We ran r2SCAN meta-GGA on a neutral C interstitial in HfAs (R3m) (28-atom cell) and found that its maximum change in position of a host atom is 0.219 Å. When Te_i⁰ in Ga3 In1 S1 Te3 (P3m1, No. 156) (supercell of 32 atoms) is calculated with r2SCAN+D3(BJ), the maximum change in position of a host atom is 1.635 Å. When Sc_i⁰ in Nb1 Pt2 Sc1 Sn2 (Pmn21, No. 31) (supercell of 24 atoms) is calculated with r2SCAN meta-GGA, the maximum change in position of a host atom is 2.606 Å. We ran r2SCAN meta-GGA on B_i⁰ in Ir3 Nb4 Rh1 (Pmmm, No. 47) (supercell of 32 atoms) and found that its maximum change in position of a host atom is 0.273 Å.